Simulation summary

Nb3Rh [Pm-3n], Li substituting for Rh, 1 in 8 | r²SCAN | energy of substitution 2.83 eV
ordered Ga1.5Al1.5N2As [P3m1, #156] | HSEsol | mean density of states in a window of roughly ±0.4 eV centred on E_F 0.075 states/eV per atom
LaRh3Ga2 intermetallic [P6/mmm, #191] | r2SCAN+SOC | mean density of states in a window of roughly ±0.4 eV centred on E_F 0.501 states/eV per atom
Ba2CaLaTe4 [P2/m] | PET-OMAD-S (machine-learned potential) | E_f -1.60 eV atom⁻¹
FePt3Cu2 intermetallic [Cmmm, #65], (010) surface plane, t_film = 5.8 Å | PBEsol | theoretical band gap 0.00 eV
ordered AgGaS0.5Se1.5 [C2, #5], (100) surface plane, t_film = 10.9 Å | HSE06 | theoretical direct band gap 2.356 eV
Pd6Ge2As [P31m, #157], germanium-site aluminum (Al_{Ge}), 1/12 substitution | HISS (remark: doubtful) | mean density of states in a window of roughly ±0.4 eV centred on E_F 0.176 states/eV per atom
TiPtCu2 intermetallic [P2_1/m, #11] | SCAN+rVV10 | theoretical band gap 0.00 eV
Ba8AuN2 [P-1], P substituting for N, 1 in 6 | r²SCAN | mean density of states in a window of roughly ±0.4 eV centred on E_F 0.886 states/eV per atom
ordered CsCl0.75Br0.25 [I4/mmm, #139], (100) surface plane, t_film = 7.0 Å | MACE-MPA-0 (machine-learned potential) | E_surf 0.12 J/m2
BaPtZn3 intermetallic [I4mm, #107], (100) surface plane, t_film = 4.4 Å | r²SCAN (remark: doubtful: it includes the strain energy of another functional's geometry) | E_surf 0.73 J/m2
Ta8Sn [I4/mmm], (100) surface, 9.8 Å film | r2SCAN+SOC | E_vac − E_F 3.98 eV
YAuSi (yttrium gold silicide) [P-62m, #189] | PET-OMat-S (machine-learned potential) | bulk elastic modulus 97 GPa
RuRh3 [I4/mmm], (100) surface, 5.7 Å film | PET-OMAD-S (machine-learned potential) | E_surf 2.76 J/m2
Ca2GeAs2 [Cmc2_1, #36] | PBEsol | lattice parameter a 3.946 angstrom | b lattice parameter 19.16 angstrom | unit-cell edge length c 6.272 angstrom | density ρ 4.238 g/cm3 | average nearest-neighbor distance ⟨d_NN⟩ 2.685 angstrom | mean bond length at the Ca site for 6-fold coordination 3.039 angstrom
Ta5Pt intermetallic [C2/m, #12], (100) surface plane, t_film = 4.8 Å | HISS (remark: doubtful) | mean density of states in a window of roughly ±0.2 eV centred on E_F 0.710 states/eV per atom
Cs2LiAgBr4 (cesium lithium silver bromide) [P4mm, #99] | HSE06 | V/N 35.6 Å^3/atom
BeZn4S5 [I-4m2], (100) surface, 7.4 Å film | PET-OMAD-S (machine-learned potential) | E_surf 0.52 J/m2
GdP5 [P21/m], (001) surface, 5.2 Å film | PBEsol (remark: doubtful: the cells may differ in a second way, such as a distortion that only some of them made, so their differences needn't come from the stated change) | E_vac − E_F 4.81 eV
Ni3Sn2Sb2 [Cm], (010) surface, 6.0 Å film | PBEsol | E_vac − E_F 4.53 eV
Sc2Ir6B (scandium iridium boride) [Fm-3m, #225], (111) surface plane, t_film = 4.6 Å | r²SCAN | mean density of states in a window of roughly ±0.2 eV centred on E_F 0.647 states/eV per atom
La2ScIr4Ga3 [C222] | r2SCAN+SOC | mean density of states in a window of roughly ±0.4 eV centred on E_F 0.526 states/eV per atom
Ti5IrGa2 intermetallic [I4/mmm, #139], neutral vacancy on the gallium sublattice (V_{Ga}), 32 atoms/cell | PBEsol | mean density of states in a window of roughly ±0.4 eV centred on E_F 0.880 states/eV per atom
ZrIn2Al intermetallic [I4/mmm, #139], neutral antisite zirconium on the indium sublattice (Zr_{In}), 36 atoms/cell | HSE06 | mean density of states in a window of roughly ±0.4 eV centred on E_F 0.304 states/eV per atom